DFT results

Q: What does GGA-PBEsol give for CuPdAsO in P4/nmm ((001)-plane biaxial strain: +1.5%)?
A: The atomic volume is 16.5 Å3/atom.

Q: What does DFT-LDA give for C12O12Ru4S4 in I-43m (pressure: 4.5 GPa)?
A: The atomic volume is 12.8 Å3/atom.

Task: estimate the r²SCAN result for Ga2B5N6P in R3m (+1% biaxial strain in the (0001) plane).
Answer: atomic volume 8.4 Å3/atom

Q: What does PET-OMAD-S (machine-learned potential) give for ScCuF4 in P-43m (pressure: 4 GPa)?
A: The atomic volume is 14.6 Å3/atom.